Formula & Space group & System & Theory & Calculated largest E$_{g}$ near the Fermi energy [eV] & Calculated energy separation between the highest filled and lowest empty states [eV] \\
\hline
Cd$_{5}$ZnTe$_{6}$ & I222, #23 & point defect $\mathrm{Se_{Te}}$ (next to 3 Cd and 1 Zn), sublattice concentration 1/12 & HSE06 & 0.968 & 0.968 \\
Ga$_{2}$AlPSb$_{2}$ & P1, #1 & point defect $\mathrm{As_{P}}$ (next to 3 Al and 1 Ga), sublattice concentration 1/6 & HISS+SOC & 0.960 & 0.960 \\
SnSb$_{2}$Te$_{4}$ & R$\bar{3}$m, #166 & point defect $\mathrm{Ti_{Sb}}$, sublattice concentration 1/8 & LDA & 0.434 & 0.000 \\
Sr$_{2}$OPo & P4/nmm, #129 & point defect $\mathrm{V_{O}}^{0}$, 32-atom simulation cell & optB88-vdW & 1.544 & 0.026 \\